First-principles data

Crystal & System & Theory & Remark & Solute segregation energy from a bulk interstitial position in TaN (negative for binding) [eV] \\
\hline
oxygen atom occupying an interstitial hole at the (10-11) twin grain boundary in WC-type TaN & solute in its most stable interstitial site, area per solute 0.90 nm² & DFT-r2SCAN & not checked against measurements & -3.23 \\